## Fe11Si5 [Pm-3m, #221]
DFT-r2SCAN results
remark: the magnetic order is undecided
maximum atomic magnetic moment μ_max: 2.81 Bohr magnetons
net magnetization: 1.09 T
absolute DOS spin polarization at EF: 39 %
energy change from FM to the most stable non-FM ordering: 14 meV per magnetic atom

## AuPtBa2 [Amm2, #38], neutral Au-site vacancy (VAu)
DFT-r2SCAN results
vacancy-induced change in total magnetic moment: 0.00 Bohr magnetons

## Mg2C2AsP3 [C2, #5], NSP calculation
DFT-HSE06 results
volume per atom: 15.3 Å^3/atom

## Cd4SiS6 [Cc]
DFT-HSE06 results
calculated Eg^dir: 2.58 eV
calculated Eg (with SOC): 2.58 eV
experiment: band gap = 2.75 eV (monoclinic)

## Ta2ZrC3 [P-3m1, #164]
DFT-r2SCAN results
magnetic moment per atom: 0.00 μB/atom

## InCd2CuS4 [I-42m, #121]
an optimally tuned hybrid (PBE-based, with a spin-orbit correction) results
calculated difference between the minimum direct gap and the fundamental gap with the optimally tuned hybrid functional: 0.00 eV

## In2LiAsSe2 [I-4m2, #119]
r²SCAN+rVV10 results
modulus of rigidity: 19 GPa
modulus of elasticity in tension: 49 GPa

## NiZrGe [Pnma, #62], (100) face, NSP calculation
DFT-r2SCAN results
E_vac − EF: 3.71 eV